Computed values

crystal & symmetry & functional & shear modulus [GPa] & Young's modulus [GPa] \\
\hline
TiWTc₂ & Fm3̄m & r2SCAN meta-GGA & 141 & 361 \\
Mg₂Pd₈Sb & C2/m & r2SCAN meta-GGA & 40 & 110 \\
Zr₂AuIn & P4/mmm & r2SCAN meta-GGA & 45 & 121 \\
Sc₄TiN₄ & I4/m & r2SCAN meta-GGA & 124 & 301 \\
BaCaSb₄ & Pm & r2SCAN+rVV10 & 20 & 51 \\
Ca₈Y & I4/mmm & DFT (PBEsol) & 8 & 22 \\
Hf₃Ni₇Si₄ & C2/m & r2SCAN meta-GGA & 98 & 252 \\
Rb₄RuO₄ & C2/m & r2SCAN meta-GGA & 15 & 39 \\
W₅Se₂ & I4/mmm & r2SCAN+rVV10 & 45 & 119 \\
La3ScO6 & P21/c & r2SCAN meta-GGA & 50 & 135 \\
PbMg₇Mo₁₆O₃₂ & I4̄2m & r2SCAN+U & 42 & 116 \\
Rb₃TaO₄ & Pnma & r2SCAN meta-GGA & 7 & 21 \\